First-principles data

[a learned potential (on structures that it relaxed and DFT didn't)] Na2O (Fm-3m), ion: Na, by: vacancy, directions: 1: migration barrier for Na by vacancies along the easiest path, by a learned potential = 0.22 eV